First-principles data

| Crystal | Space group | Case | Method | Remark | Result |
|---|---|---|---|---|---|
| Ga5As4Sb | Cm | Al substituting for Ga (site 2 of 5), 1 in 15 | vdW-DF | doubtful: it includes the strain energy of another functional's geometry | substitution energy -0.52 eV |
| Sn2TeSe6 | - | sheet | r2SCAN meta-GGA | - | ionization energy 5.84 eV |
| YNi4GaAl2 | R-3m | (11-20) surface, 6.0 Å film | HISS | - | density of states within about 0.2 eV of the Fermi level 0.418 states/eV per atom |
| trigonal InGaAlAs3 | P3m1, #156 | (11-20) surface plane, 10.3 Å film | DFT-LDA | - | electron affinity 4.42 eV |
| tetragonal MgSc2Fe | P4/mmm, #123 | (110) surface plane, 4.4 Å film | HSEsol | - | magnetic moment 0.31 μB per atom |
| LaY5As6 | C2/m | - | PET-MAD-S 1.6 (machine-learned potential) | - | formation energy -1.82 eV per atom |
| tetragonal MnRh5Cu2 | I4/mmm, #139 | (100) surface plane, 5.6 Å film | r2SCAN meta-GGA | - | work function 4.79 eV |
| cubic Sc3SiC | Pm-3m, #221 | - | HISS | - | density of states within about 0.4 eV of the Fermi level 0.378 states/eV per atom |
| rhombohedral SrLaPSe | R3m, #160 | neutral vacancy on the phosphorus sublattice, 28-atom cell | DFT (PBEsol) | doubtful: the k-mesh, or the interpolation on it, may be too coarse | net spin moment of the cell 0.500 μB |
| tetragonal FrAuI2Cl | I4/mmm, #139 | (100) surface plane, 16.2 Å film | r2SCAN+D4 | doubtful: it includes the strain energy of another functional's geometry | surface energy 0.18 J/m² |
| Ti4Ta3NbC8 | C2/m | P substituting for C (site 2 of 4), 12.5% P | SCAN+rVV10 | - | density of states within about 0.4 eV of the Fermi level 0.341 states/eV per atom |
| trigonal GaAl5P6 | P31m, #157 | oxygen-on-phosphorus substitution (site 2 of 3), 1 in 18 | HSE06 hybrid DFT | - | computed widest gap near the Fermi level 1.467 eV; computed gap between filled and empty levels 0.000 eV |
| rhombohedral Ge13Si | R3, #146 | - | PET-OMAD-S (machine-learned potential) | - | formation energy 0.00 eV per atom |
| SrMg2PtIn | I4mm | Hg substituting for In, 1 in 5 | HISS | - | density of states within about 0.4 eV of the Fermi level 0.429 states/eV per atom |
| monoclinic ordered In0.75Ga0.25As | Pm, #6 | neutral arsenic interstitial, 32-atom cell | DFT-LDA | - | net spin moment of the cell 0.916 μB; largest spin moment on one atom 0.399 μB |
| tetragonal Rb2CdCl2Br2 | I4/mmm, #139 | iodine-on-bromine substitution, 1 in 10 | r2SCAN meta-GGA | - | lattice constant a 5.259 Å; lattice constant c 17.07 Å; mean distance from the doped site to its nearest neighbour 2.921 Å; change in volume per atom 1.003 % |
| tetragonal SnPtO4 | I41md, #109 | - | DFT (PBEsol) | - | volume 11.5 Å³ per atom |
| thoreaulite (Ta2SnO6) | - | vanadium-on-tin substitution, 1 in 4 | HSE06 hybrid DFT | - | computed widest gap near the Fermi level 2.385 eV; computed gap between filled and empty levels 2.385 eV; net spin moment of the cell 3 μB; largest spin moment on one atom 2.264 μB |
| triclinic Zr4I4Br3Cl | P1, #1 | - | HSE06+D3(BJ) | doubtful | electron effective mass 0.64 electron masses |
| WMo3Se4Te4 | - | neutral Mo-on-Se antisite (site 3 of 4) in a sheet, 72-atom cell | HSE06 hybrid DFT | doubtful | ionization energy 5.43 eV |
| hexagonal RuCu | P-6m2, #187 | (11-20) surface plane, 3.9 Å film | r2SCAN meta-GGA | - | surface energy 2.32 J/m² |
| rhombohedral CdRhF6 | R-3, #148 | neutral rhodium interstitial, 32-atom cell | HSE06 hybrid DFT | - | computed widest gap near the Fermi level 1.950 eV; computed gap between filled and empty levels 1.454 eV; net spin moment of the cell 1 μB; largest spin moment on one atom 0.700 μB |
| trigonal CaAuAs | P31m, #157 | neutral vacancy on the arsenic sublattice (next to 3 Au and 6 Ca), 27-atom cell, from the pure elements | optPBE-vdW | doubtful: it includes the strain energy of another functional's geometry | formation energy 2.00 eV |
| orthorhombic KRbCo4Se4 | Cmmm, #65 | - | DFT (PBEsol) | - | magnetic moment 0.34 μB per atom |
| orthorhombic Mg8PdAu2 | Immm, #71 | (001) surface plane, 18.7 Å film | HSE06 hybrid DFT | doubtful: it includes the strain energy of another functional's geometry | surface energy 0.95 J/m² |
| cubic YGa3 | Pm-3m, #221 | (111) surface plane, 12.2 Å film | DFT (PBEsol) | - | computed band gap 0.00 eV |
| cubic NbPtCu4 | F-43m, #216 | neutral vacancy on the platinum sublattice, 24-atom cell | HSE06 hybrid DFT | doubtful: the average over energy may be far from the value at the Fermi level itself, and can even change the other way | density of states within about 0.4 eV of the Fermi level 0.370 states/eV per atom |
| hexagonal CoPd | P-6m2, #187 | nickel-on-palladium substitution (site 1 of 2), 6.25% Ni | DFT (PBEsol) | - | lattice constant a 2.635 Å; lattice constant c 16.77 Å; mean distance from the doped site to its 12 nearest neighbours 2.633 Å; change in volume per atom -1.126 % |
| tetragonal Mo2CrPdN | P4/mmm, #123 | - | r2SCAN meta-GGA | doubtful | density of states within about 0.4 eV of the Fermi level 0.816 states/eV per atom; spin polarisation near the Fermi level 8.27 %; largest spin moment on one atom 2.614 μB |
| rhombohedral GaAl6P7 | R3, #146 | titanium-on-aluminum substitution (site 2 of 2), 1 in 12 | DD-PBE0 | doubtful | computed widest gap near the Fermi level 1.142 eV |
| triclinic ordered Mg0.8Zn0.2In | P-1, #2 | (100) surface plane, 10.1 Å film | DFT (PBEsol) | - | computed band gap 0.00 eV |
| tetragonal ScHfCu | I4mm, #107 | neutral hafnium interstitial, 27-atom cell, from the pure elements | vdW-DF3-opt2 | doubtful: it includes the strain energy of another functional's geometry | formation energy 2.36 eV |